In2O3 (Pbcn), +0.75% uniaxial strain along [010] / r2SCAN meta-GGA / computed min. direct gap 1.550 eV [experiment: unstrained In2O3 (bixbyite, Ia-3): band gap 2.9 eV (direct)]
Ba2SiO4 (Fddd) / HSE06 hybrid DFT / computed min. direct gap 5.768 eV
rhombohedral ordered Sc0.6Ga0.4N (#166), with the lattice vectors of Sc3In2N5 / r²SCAN0 / computed min. direct gap 3.817 eV
Ag2ZnGeTe4 (I-4), +1.2% shear strain between [100] and [001] / HSE06 hybrid DFT / computed min. direct gap 0.868 eV
tetragonal Cs4TlBr5 (#79), biaxially strained by +0.5% in the (001) plane / LAK / computed min. direct gap 4.305 eV
Li3SbS4 (P-43m), +1% biaxial strain in the (001) plane, other dimensions held / r²SCAN+SOC / computed min. direct gap 1.709 eV
trigonal Hf2Pt2Se7Te (#156) / HSE06 hybrid DFT / computed min. direct gap 1.244 eV
triclinic Au2ZnSnS3Se (#1) / HLE17 / computed min. direct gap 1.623 eV
triclinic CsRb3H4Se4 (#1), -2% uniaxial strain parallel to [100] / HSE06 hybrid DFT / computed min. direct gap 3.643 eV
tetragonal MgZn4SSe4 (#119), with the lattice vectors of CdZn4SSe4 / HSE06 hybrid DFT / computed min. direct gap 2.594 eV
tetragonal Li3PSe4 (#121) / DFT-LDA / computed min. direct gap 1.924 eV
monoclinic Ag2B2TeS2Se (#5), biaxially strained by +3.6% in the (001) plane / MN15-L / computed min. direct gap 1.964 eV
Li2HgSiS3Se (Cm) / r2SCAN meta-GGA / computed min. direct gap 2.198 eV
rhombohedral ordered Ga0.5Al0.5Sb (#160), at 2 gigapascals / HSE06 hybrid DFT / computed min. direct gap 1.146 eV
monoclinic SrCaSn2TeS3 (#6) / HSE06 hybrid DFT / computed min. direct gap 1.542 eV
cubic LiBeP (#216) / DD-r²SCANH / computed min. direct gap 3.785 eV